DFT (PBEsol) gives antipolar Pbca-ZrO2 with 6.25% of the host cations replaced by praseodymium and 1.56% of the oxygen sites left vacant to compensate (stress-free, one quasi-random Zr30Pr2O63 cell) (remark: not checked against measurements) a shortest edge of the pseudocubic cell of 5.049 Å, a middle edge of the pseudocubic cell of 5.111 Å and a longest edge of the pseudocubic cell of 5.271 Å.
PW6B95-D3(BJ)//ωB97X-D3(BJ) predicts that the gas-phase protolysis ScCp2Cl + N2H4 → Sc(NH2NH)CpCl + CpH (remark: the same calculation in ωB97M-V missed its lab check on transition metals' reaction enthalpies) has a reaction enthalpy at 298 K of 60.0 kJ/mol.